DFT results

Within DFT-HSE06, tetragonal IrTa4 in I4/m is found to have a bulk modulus of 243 GPa.